Task: estimate the MACE-MPA-0 (machine-learned potential) result for tetragonal ScCr2Ga4 (I4/mmm).
Answer: elastic tensor component C44 56.64 GPa, Voigt-Reuss-Hill Poisson ratio ν_VRH 0.263, isotropic aggregate V_P 5.246 km/s, aggregate shear-wave velocity V_S 2.974 km/s and Debye temperature (elastic) 400.3 K

Task: estimate the optB88-vdW result for Ti substituting for Sn in α-Sn (Fd-3m) (1 in 32).
Answer: substitution energy 1.68 eV

Task: estimate the r2SCAN meta-GGA result for Ga_Al in orthorhombic CuAlSSe (I2_12_12_1) (substituted fraction x = 1/8).
Answer: unit cell dimension a 5.437 Å, length of lattice vector b 5.451 Å, unit-cell parameter c 10.77 Å, mean dopant–neighbour distance over the 4 closest atoms 2.358 Å and relative change in mean atomic volume 0.156 %

Q: What does GAM give for the (110) surface of V8Co (I4/mmm) (6.2 Å film)?
A: The electronic DOS in a window of about ±0.2 eV centered on the Fermi energy is 1.542 states/eV per atom.

Q: What does MS-PBEl give for the (010) face of orthorhombic Mg2ZnSi (Amm2) (thickness t = 5.8 Å) (remark: doubtful: it includes the strain energy of another functional's geometry)?
A: The surface energy γ is 0.94 J/m^2.

Task: estimate the MACE-MPA-0+D3(BJ) (machine-learned potential) result for tetragonal KAg2VO4 (I-42m).
Answer: V/N 15.4 A^3/atom

Task: estimate the r2SCAN meta-GGA result for Al substituting for Zn (site 1 of 2) in CdZn2Se3 (P3m1) (1 in 8).
Answer: unit cell dimension a 4.138 Å, unit-cell parameter c 10.20 Å, mean dopant–neighbour distance over the 4 closest atoms 2.459 Å and relative change in mean atomic volume 1.933 %

Task: estimate the BEEF-vdW result for rhombohedral Pd4Ag (R-3m).
Answer: electronic DOS in a window of about ±0.2 eV centered on the Fermi energy 1.640 states/eV per atom

Q: What does DFT (PBEsol) give for the (110) face of tetragonal Zr2PdAl (P4/mmm) (thickness t = 4.2 Å)?
A: The electronic DOS in a window of about ±0.2 eV centered on the Fermi energy is 1.626 states/eV per atom.

Task: estimate the CAM-B3LYP result for orthorhombic Al3In3P2As3Sb (Pmm2).
Answer: calculated band gap 3.71 eV

Q: What does HSEsol give for Bi_Re in a sheet of ReOF2 (substituted fraction x = 1/8)?
A: The calculated HOMO-LUMO gap is 0.799 eV.

Task: estimate the PET-OMat-S (machine-learned potential) result for tetragonal ordered In0.8Al0.2Sb (I-4m2) (remark: without LO-TO splitting).
Answer: highest Γ-point phonon frequency 291 cm⁻¹